DFT results

MgTiPd in No. 129, point defect Ta_Ti, site fraction 1/8 by r²SCAN => energy of substitution 0.33 eV
Sn2Ge2Se3Te in No. 6, point defect I_Te (3-fold site), site fraction 1/4 by HSE (remark: doubtful: it includes the strain energy of another functional's geometry) => energy of substitution 0.67 eV
Sc4AsS4 in No. 87, point defect Ge_As, site fraction 1/4 by HSE => energy of substitution 1.77 eV
VNi in No. 129, point defect Ag_Ni, site fraction 1/16 by SevenNet-l3i5 (machine-learned potential) => energy of substitution 1.34 eV
ZnTe in No. 181, point defect C_Zn, site fraction 1/12 by N12 => energy of substitution 5.28 eV
Ta3GaC in No. 63, point defect Hf_Ta (15-fold site), site fraction 1/18 by HSE (remark: doubtful: it includes the strain energy of another functional's geometry) => energy of substitution -0.23 eV
Rh4CuAl3 in No. 47, point defect Ni_Cu, site fraction 1/4 by GGA-PBEsol => energy of substitution 0.21 eV
Pt in Fm-3m, Pb substituting for Pt, 1 in 27 by PET-OMAD-S (machine-learned potential) => energy of substitution 0.10 eV
Sc2TiO5 in No. 36, point defect Hf_Sc (site 1 of 2), site fraction 1/12 by HSE (remark: doubtful: it includes the strain energy of another functional's geometry) => energy of substitution 0.70 eV
MgZn3Se2Te2 in No. 156, point defect Al_Zn (next to 1 Se and 3 Te), site fraction 1/12 by HSE (remark: doubtful: it includes the strain energy of another functional's geometry) => energy of substitution 1.32 eV
InAlBi2 in No. 122, point defect Ge_In, site fraction 1/8 by MS2 (remark: doubtful: it includes the strain energy of another functional's geometry) => energy of substitution 0.75 eV
La6As2SbBi3 in No. 2, point defect P_Bi (site 2 of 2), site fraction 1/9 by r²SCAN => energy of substitution -0.66 eV